First-principles data

r²SCAN run on Ga₂InPAs₂ (Imm2), (100)-oriented surface, 8.1 Å film finished: VBM depth below vacuum = 5.3 eV
SCAN run on molybdenum ditelluride, freestanding sheet finished: VBM depth below vacuum = 5.0 eV
HSE06 run on Li₅NCl₂ (R3̄m), (112̄0)-oriented surface, 5.4 Å film finished: VBM depth below vacuum = 3.8 eV
PBEsol run on AlInMgO₄ (R3m), (112̄0)-oriented surface, 8.2 Å film finished: VBM depth below vacuum = 5.8 eV
PW91 run on gallium antimonide, (110)-oriented surface, 8.8 Å film finished: VBM depth below vacuum = 4.5 eV; vs experiment: ionisation energy = 4.76 eV (single crystal, (110) face, photoelectric threshold)
r²SCAN+D3(BJ)-ATM run on lanthanum yttrium oxide (P3̄m1), (112̄0)-oriented surface, 3.8 Å film finished: VBM depth below vacuum = 4.5 eV
PBE+D3(BJ) run on BiSbSeTe₂, freestanding sheet (remark: doubtful) finished: VBM depth below vacuum = 5.2 eV
HSE06@PBE run on Mg2AsI (P3m1), (11-20) surface, 6.2 Å film finished: VBM depth below vacuum = 5.3 eV
PBE+U+D3(BJ) run on Cu₂Na₃F₅ (I4/mmm), (110)-oriented surface, 7.1 Å film finished: VBM depth below vacuum = 3.5 eV
PBEsol+D3(BJ) run on Al₂CS (R3m), (112̄0)-oriented surface, 5.2 Å film finished: VBM depth below vacuum = 4.5 eV
optB86b-vdW run on SnSb₂S₂Te₂, freestanding sheet, under -0.5% of biaxial strain in its plane (remark: doubtful) finished: VBM depth below vacuum = 4.6 eV
r²SCAN run on indium(III) oxide (C2/m), (100)-oriented surface, 17.4 Å film finished: VBM depth below vacuum = 6.5 eV; vs experiment: In2O3 (Ia-3): ionisation energy = 8.15 eV
HSE06@PBE run on MoSeTe (P3̄m1), freestanding sheet, 3 layers (remark: doubtful) finished: VBM depth below vacuum = 4.4 eV
HSE06@PBE run on anatase HfO2 (I41/amd), (110) surface, 4.2 Å film finished: VBM depth below vacuum = 6.6 eV
revPBE+D3(BJ) run on orthorhombic tridymite (silicon dioxide) (C222₁), (110)-oriented surface, 4.4 Å film finished: VBM depth below vacuum = 8.3 eV; vs experiment: SiO2 (amorphous): ionisation energy = 9.4 eV
HSE06@PBE run on Ga₃InP₂As₂ (Cm), (010)-oriented surface, 8.0 Å film finished: VBM depth below vacuum = 5.5 eV
PBEsol run on Al₂GaP₃ (Imm2), (100)-oriented surface, 7.7 Å film finished: VBM depth below vacuum = 5.6 eV
PBEsol run on AlInN₂ (P3m1), (112̄0)-oriented surface, 6.6 Å film finished: VBM depth below vacuum = 5.5 eV
PBEsol run on AlInPAs (R3m), (112̄0)-oriented surface, 4.1 Å film finished: VBM depth below vacuum = 5.6 eV
PBEsol run on CsAuO (Cmcm), (100) surface, 8.7 Å film finished: VBM depth below vacuum = 3.0 eV
PBE0@PBE run on boron arsenide, neutral As vacancy in a sheet, 32-atom cell finished: VBM depth below vacuum = 5.8 eV
PBEsol run on SiGeC₂ (P4̄m2), (100)-oriented surface, 7.9 Å film, hydrogen-capped finished: VBM depth below vacuum = 4.8 eV
r²SCAN run on Al₂PAs (R3m), (112̄0)-oriented surface, 9.9 Å film finished: VBM depth below vacuum = 5.8 eV
PBE run on HgCd₃SeTe₃ (R3m), (112̄0)-oriented surface, 9.1 Å film finished: VBM depth below vacuum = 5.2 eV